{"compound": "TiNbWRu", "space_group": "Pmmm", "system": "neutral Ru-on-W antisite, 32-atom cell", "method": "HSE06", "DOS near E_F (about ±0.4 eV) [states/eV per atom]": 0.450}
{"compound": "Y5Ag2In", "space_group": "I4/mcm", "system": "neutral O interstitial, 32-atom cell", "method": "HSE06", "DOS near E_F (about ±0.4 eV) [states/eV per atom]": 0.875}
{"compound": "Ta3Ir", "space_group": "#223", "method": "HSE06", "DOS near E_F (about ±0.4 eV) [states/eV per atom]": 0.292}
{"compound": "Ni2In-type MnCoGe", "system": "Si-for-Ge substitution (Si(Ge)), 1 in 12", "method": "HSE12s", "remark": "doubtful: the cells may be in different spin or electronic states, so their differences needn't come from the stated change", "DOS near E_F (about ±0.4 eV) [states/eV per atom]": 0.286, "spin polarization ratio near the Fermi energy [%]": -7.64, "cell spin magnetic moment [μB]": 61.62, "largest atomic spin magnetic moment [μB]": 4.088}
{"compound": "Ti3In2Se6", "space_group": "#12", "system": "vanadium-for-Ti substitution (site 2 of 2), 1 in 9", "method": "LDA", "DOS near E_F (about ±0.4 eV) [states/eV per atom]": 0.563, "spin polarization ratio near the Fermi energy [%]": 2.36, "cell spin magnetic moment [μB]": 1.936, "largest atomic spin magnetic moment [μB]": 1.782}
{"compound": "Ba3Pd4Zn4", "space_group": "I-42m", "method": "optPBE-vdW", "DOS near E_F (about ±0.4 eV) [states/eV per atom]": 0.557}
{"compound": "Ni7Sn", "space_group": "#225", "system": "Co-for-Ni substitution (Co(Ni)) (next to 12 Ni), 1 in 28", "method": "MVS", "DOS near E_F (about ±0.4 eV) [states/eV per atom]": 1.069, "spin polarization ratio near the Fermi energy [%]": -69.89, "cell spin magnetic moment [μB]": 16.45, "largest atomic spin magnetic moment [μB]": 2.146}
{"compound": "AuSn2Sb", "space_group": "#166", "system": "neutral Sb antisite on the Au site (Sb(Au)), 28-atom cell", "method": "PBEsol", "DOS near E_F (about ±0.4 eV) [states/eV per atom]": 0.451}
{"compound": "Ta2Nb2VN5", "space_group": "P-6m2", "system": "neutral Nb vacancy, 40-atom cell", "method": "r²SCAN", "DOS near E_F (about ±0.4 eV) [states/eV per atom]": 0.211}
{"compound": "NbIr8", "space_group": "#139", "system": "neutral Ir monovacancy (V(Ir)) (next to 10 Ir and 2 Nb), 27-atom cell", "method": "MS0", "DOS near E_F (about ±0.4 eV) [states/eV per atom]": 0.947}
{"compound": "RhSn2", "space_group": "#140", "method": "r²SCAN", "DOS near E_F (about ±0.4 eV) [states/eV per atom]": 0.381}
{"compound": "Zr6IrSn2", "space_group": "P-62m", "system": "In substituting for Sn, 1 in 6", "method": "r²SCAN", "DOS near E_F (about ±0.4 eV) [states/eV per atom]": 0.936}
{"compound": "Cr23C6", "space_group": "Fm-3m", "system": "Ge substituting for Cr (12-fold site), 1 in 23", "method": "HSE06", "DOS near E_F (about ±0.4 eV) [states/eV per atom]": 0.463}
{"compound": "EuGe2-type barium silicide", "method": "LDA", "DOS near E_F (about ±0.4 eV) [states/eV per atom]": 0.357}
{"compound": "MgHfRh4Zn2", "space_group": "#123", "system": "neutral Hf monovacancy (V(Hf)), 32-atom cell", "method": "vdW-DF3-opt1", "DOS near E_F (about ±0.4 eV) [states/eV per atom]": 0.584}
{"compound": "Y2NiGe6", "space_group": "#6", "system": "Hf-for-Y substitution (Hf(Y)) (10-fold site), 1 in 8", "method": "PBEsol", "DOS near E_F (about ±0.4 eV) [states/eV per atom]": 0.262}